{"compound": "Tl2NiPdF6", "space_group": "Fm-3m", "method": "r2SCAN+U", "magnetization M [μB/atom]": 0.0}
{"compound": "K2MnBr6", "space_group": "I4/m", "method": "r2SCAN+U+rVV10", "magnetization M [μB/atom]": 0.3}
{"compound": "Fe2P-type barium iodide", "method": "HSE06+D3", "magnetization M [μB/atom]": 0.0}
{"compound": "CaNb3O6", "space_group": "P6322", "method": "GGA-PBEsol", "magnetization M [μB/atom]": 0.0}